Crystal	Symmetry	Case	Theory	Remark	Result
wurtzite-derived Zn2PN3	-	-	Kwant, on bands from HSE06 with spin-orbit coupling	or less, for an indirect gap, without phonons	peak forward tunnelling current -6 log₁₀ of A/cm²; tunnelling current at a reverse bias of 0.3 V -6 log₁₀ of A/cm²
LiSi2P3	Cmc2_1	donors: 10, acceptors: 10, bias: 0.3	Kwant, on bands from HSE06 with spin-orbit coupling	or less, for an indirect gap, without phonons	peak forward tunnelling current -6 log₁₀ of A/cm²
FeSi4P4	P1	-	Kwant, on bands from HSE06 with spin-orbit coupling	or less, for an indirect gap, without phonons	peak forward tunnelling current -6 log₁₀ of A/cm²
chalcopyrite-type ZnGeP2	-	-	Kwant, on bands from HSE06 with spin-orbit coupling	or less, for an indirect gap, without phonons	peak forward tunnelling current -6 log₁₀ of A/cm²
CuInSnSe4	I-4	-	Kwant, on bands from HSE06 with spin-orbit coupling	-	peak forward tunnelling current 3.98 log₁₀ of A/cm²; tunnelling resistance at zero bias -5.4 log₁₀ of Ω cm²; tunnelling current at a reverse bias of 0.3 V 5.5 log₁₀ of A/cm²
BaSi7P10	P1	-	Kwant, on bands from HSE06 with spin-orbit coupling	for an indirect gap, without phonons	peak forward tunnelling current -2.9 log₁₀ of A/cm²; tunnelling resistance at zero bias 0.4 log₁₀ of Ω cm²; tunnelling current at a reverse bias of 0.3 V 2.1 log₁₀ of A/cm²
SrMg3SnN4	Cm	-	Kwant, on bands from HSE06 with spin-orbit coupling	or less	peak forward tunnelling current -6 log₁₀ of A/cm²
pyrochlore In2Ge2O7	-	-	Kwant, on bands from HSE06 with spin-orbit coupling	or less	peak forward tunnelling current -6 log₁₀ of A/cm²; tunnelling current at a reverse bias of 0.3 V -6 log₁₀ of A/cm²
GaS2	P-1	-	Kwant, on bands from HSE06 with spin-orbit coupling	-	peak forward tunnelling current -5.9 log₁₀ of A/cm²; tunnelling resistance at zero bias 3.53 log₁₀ of Ω cm²; tunnelling current at a reverse bias of 0.3 V -0.3 log₁₀ of A/cm²
Mg2SnSiN4	I-4	-	Kwant, on bands from HSE06 with spin-orbit coupling	or less, for an indirect gap, without phonons	peak forward tunnelling current -6 log₁₀ of A/cm²
ilmenite NaBiO3	R-3	donors: 10, acceptors: 10, bias: 0.3	Kwant, on bands from r2SCAN with spin-orbit coupling	or less, for an indirect gap, without phonons	peak forward tunnelling current -6 log₁₀ of A/cm²
CuCdGaS3	Cm	-	Kwant, on bands from HSE06 with spin-orbit coupling	-	peak forward tunnelling current 0.9 log₁₀ of A/cm²; tunnelling resistance at zero bias -2.7 log₁₀ of Ω cm²; tunnelling current at a reverse bias of 0.3 V 3.45 log₁₀ of A/cm²
LiCuIn2Se4	I-4	-	Kwant, on bands from HSE06 with spin-orbit coupling	-	peak forward tunnelling current 3.34 log₁₀ of A/cm²; tunnelling resistance at zero bias -4.9 log₁₀ of Ω cm²; tunnelling current at a reverse bias of 0.3 V 5 log₁₀ of A/cm²
CuInGeSe4	I-4	-	Kwant, on bands from HSE06 with spin-orbit coupling	-	peak forward tunnelling current 2.86 log₁₀ of A/cm²; tunnelling resistance at zero bias -4.3 log₁₀ of Ω cm²; tunnelling current at a reverse bias of 0.3 V 4.5 log₁₀ of A/cm²
MgZnS2	P-4m2	donors: 5, acceptors: 5, bias: 0.3, share: 32	Kwant, on bands from HSE06's form (at 32% exact exchange) with spin-orbit coupling	or less	peak forward tunnelling current -6 log₁₀ of A/cm²